Computed values

| Compound | System | Functional | Bond angle between the newly attached and departing groups [deg] |
|---|---|---|---|
| the first intermediate in the aqueous cleavage of the Si-O bond of Si(OPO(OH)2)(OSiH3)2-OSiH3 (a cluster model of SiO2) by HF2⁻ | 3 further explicit waters, etchant at 1 mol/L, associative path; at this point: adduct | B3LYP-D4/C-PCM | 90 |